| Formula | Case | Theory | Remark | Result |
|---|---|---|---|---|
| hydroxylated α-Al2O3(0001), with 15.3 bridging OH per nm² | reaction O-H* + AlMe2Cl → O-AlMe2* + HCl (first ligand exchange), 1.37 nm² cell | transition-state theory on HSE06-D3(BJ)//r2SCAN+rVV10 | r2SCAN+rVV10 missed its lab check on barriers; a lower path may exist; the products lie above the transition state; the saddle may be that of another motion | log10 of the rate constant of crossing the barrier in s⁻¹ (from the adsorbed state, 100 °C) -3.0; log10 of the rate constant of crossing the barrier in s⁻¹ (from the adsorbed state, 200 °C) 0.6; log10 of the rate constant of crossing the barrier in s⁻¹ (from the adsorbed state, 300 °C) 2.9; log10 of the rate constant of crossing the barrier in s⁻¹ (from the adsorbed state, 400 °C) 4.5 |
| amorphous SiO2 with 4.1 OH per nm² | etch step (*O)3Si(OH) + HF(g) + HF(g) → (*O)3SiF + HF(g) + H2O(g) (HF replacing OH, with a second HF as the proton's relay), at a site where one Si atom starts bonded to O at 1.59, O at 1.61, O at 1.64, O at 1.65 Å, 1.45 nm² cell | transition-state theory on r2SCAN+rVV10 | this method missed its lab check on barriers; one patch of a glass that a learned potential made; one site of one small amorphous model; the products lie above the transition state; the surface is metastable, as it has a lower form | log10 of the rate constant of crossing the barrier in s⁻¹ (from the adsorbed state, 25 °C) -7.5; log10 of the rate constant of crossing the barrier in s⁻¹ (from the adsorbed state, 250 °C) 0.9; log10 of the rate constant of crossing the barrier in s⁻¹ (from the adsorbed state, 600 °C) 5.3 |
| bare Ge(100) surface with buckled (asymmetric) dimers ordered p(2×2) | reaction WF5* → WF4* + F* (further dissociation; following WF6 → WF5* + F*; the grafted W is bonded to one Ge of the surface), 1.28 nm² slab cell | transition-state theory on RPBE//r2SCAN+rVV10 | not checked against measurements | log10 of the rate constant of crossing the barrier in s⁻¹ (100 °C) 3.8; log10 of the rate constant of crossing the barrier in s⁻¹ (200 °C) 5.7; log10 of the rate constant of crossing the barrier in s⁻¹ (300 °C) 6.9; log10 of the rate constant of crossing the barrier in s⁻¹ (400 °C) 7.7 |
| hydroxylated monoclinic HfO₂(1̄11) surface with terminal and bridging OH densities of 2.3 and 2.3 nm⁻², respectively | reaction O-H* + MoCl5 → O-MoCl4* + HCl (first ligand exchange), 1.31 nm² slab cell | transition-state theory on RPBE//r2SCAN+rVV10 | r2SCAN+rVV10 missed its lab check on barriers; a higher saddle may lie on the way; a lower path may exist; other bonds change too | log10 of the rate constant of crossing the barrier in s⁻¹ (from the adsorbed state, 100 °C) -1.0; log10 of the rate constant of crossing the barrier in s⁻¹ (from the adsorbed state, 200 °C) 2.1; log10 of the rate constant of crossing the barrier in s⁻¹ (from the adsorbed state, 300 °C) 4.1; log10 of the rate constant of crossing the barrier in s⁻¹ (from the adsorbed state, 400 °C) 5.5 |
| GaN(0001) (0.75 ML NH₂ + 0.25 ML NH₃, occupying all Ga top sites) | etch step *Ga + *NH2 + HCl(g) + H2O(g) → *Ga-Cl + H2O(g) + NH3(g) (HCl turning NH2 into NH3, with H2O as the proton's relay), lateral cell area of 1.05 nm² | transition-state theory on ωB97M-V//r2SCAN+rVV10 | not checked against measurements; the polar slab has an unscreened field; the saddle may be that of another motion | log10 of the rate constant of crossing the barrier in s⁻¹ (from an intermediate, 25 °C) -5.0; log10 of the rate constant of crossing the barrier in s⁻¹ (from an intermediate, 250 °C) 3.6; log10 of the rate constant of crossing the barrier in s⁻¹ (from an intermediate, 600 °C) 8.3 |
| hydroxylated hexagonal La2O3(0001), with 10.0 OH per nm² | reaction OH* + N2H4 → NHNH2* + H2O (surface group's replacement), 1.20 nm² cell | transition-state theory on ωB97M-V//r2SCAN+rVV10 | not checked against measurements; the barrier may be largely the molecule's release from another site; the products lie above the transition state; the saddle may be that of another motion | log10 of the rate constant of crossing the barrier in s⁻¹ (from the adsorbed state, 300 °C) 1.2; log10 of the rate constant of crossing the barrier in s⁻¹ (from the adsorbed state, 400 °C) 2.9 |
| otherwise clean GaN(10-10) | reaction H* + H* → H2(g) (recombinative desorption) at two bonded surface atoms (Sc-H and N-H), 1.32 nm² cell | transition-state theory on rev-vdW-DF2//r2SCAN+rVV10 | r2SCAN+rVV10 missed its lab check on barriers | log10 of the rate constant of crossing the barrier in s⁻¹ (700 °C) 9.2; log10 of the rate constant of crossing the barrier in s⁻¹ (900 °C) 9.8; log10 of the rate constant of crossing the barrier in s⁻¹ (1100 °C) 10.3 |
| hydroxylated bixbyite Y2O3(111), with 3.1 bridging OH per nm² | reaction OH* + MeOH → OMe* + H2O (surface group's replacement), 1.94 nm² cell | transition-state theory on HSE06-D3(BJ)//r2SCAN+rVV10 | not checked against measurements; the product isn't quite the equation's; the products lie above the transition state | log10 of the rate constant of crossing the barrier in s⁻¹ (from the adsorbed state, 100 °C) 8.1; log10 of the rate constant of crossing the barrier in s⁻¹ (from the adsorbed state, 200 °C) 9.1; log10 of the rate constant of crossing the barrier in s⁻¹ (from the adsorbed state, 300 °C) 9.7; log10 of the rate constant of crossing the barrier in s⁻¹ (from the adsorbed state, 400 °C) 10.2 |
| bare Cu2O(111) | reaction ZnEt2 → ZnEt* + Et* (dissociative adsorption), 1.24 nm² cell | transition-state theory on RPBE//r2SCAN+rVV10 | r2SCAN+rVV10 missed its lab check on barriers; the reference surface relaxed to a lower form | log10 of the rate constant of crossing the barrier in s⁻¹ (from the adsorbed state, 100 °C) 7.3; log10 of the rate constant of crossing the barrier in s⁻¹ (from the adsorbed state, 200 °C) 8.7; log10 of the rate constant of crossing the barrier in s⁻¹ (from the adsorbed state, 300 °C) 9.6; log10 of the rate constant of crossing the barrier in s⁻¹ (from the adsorbed state, 400 °C) 10.2 |
| hydroxylated rutile SnO2(110), with 4.7 terminal OH and 4.7 bridging OH per nm² | etch step *Sn + *OH + HCl(g) + H2O(g) → *Sn-Cl + H2O(g) + H2O(g) (HCl turning OH into H2O, with H2O as the proton's relay), periodic slab with a lateral area of 1.29 nm² | transition-state theory on HSE06-D3(BJ)//r2SCAN+rVV10 | not checked against measurements; a barrierless path may exist; may be too low, as electrons may enter the slab's coarsely sampled conduction band; sensitive to the slab's thickness; the products lie above the transition state | log10 of the rate constant of crossing the barrier in s⁻¹ (from an intermediate, 25 °C) 0.8; log10 of the rate constant of crossing the barrier in s⁻¹ (from an intermediate, 250 °C) 5.9; log10 of the rate constant of crossing the barrier in s⁻¹ (from an intermediate, 600 °C) 8.5 |
| Si(100)-2×1 with both atoms of every dimer capped by a single H | reaction Si-H* + Mn(iPr-amd)2 → Si-Mn(iPr-amd)* + HiPr-amd (ligand exchange on a hydrogen-ended surface; iPr-amd = N,N'-diisopropylacetamidinato), 1.18 nm² slab cell | transition-state theory on HSE06-D3(BJ)//r2SCAN+rVV10 | not checked against measurements; crowded by its periodic images; the products lie above the transition state | log10 of the rate constant of crossing the barrier in s⁻¹ (from the adsorbed state, 100 °C) 5.4; log10 of the rate constant of crossing the barrier in s⁻¹ (from the adsorbed state, 200 °C) 6.9; log10 of the rate constant of crossing the barrier in s⁻¹ (from the adsorbed state, 300 °C) 7.9; log10 of the rate constant of crossing the barrier in s⁻¹ (from the adsorbed state, 400 °C) 8.6 |
| Co(0001) with 1.2×10¹⁴ F/cm² on its terrace | etch step *CoF + *F → CoF2(g) (the Co is an adatom, and takes F from the terrace), lateral cell area of 0.84 nm² | transition-state theory on rev-vdW-DF2//r2SCAN+rVV10 | not checked against measurements; the products lie above the transition state | log10 of the rate constant of crossing the barrier in s⁻¹ (from the start of the path, 25 °C) 6.3; log10 of the rate constant of crossing the barrier in s⁻¹ (from the start of the path, 250 °C) 9.1; log10 of the rate constant of crossing the barrier in s⁻¹ (from the start of the path, 600 °C) 10.7 |